orthorhombic VNbS4 (Cmm2) was studied in r2SCAN+rVV10 (remark: has imaginary modes), where its most imaginary phonon frequency equals -21 cm-1, its highest phonon frequency equals 419 cm-1 and its highest longitudinal phonon frequency at gamma equals 411 cm-1.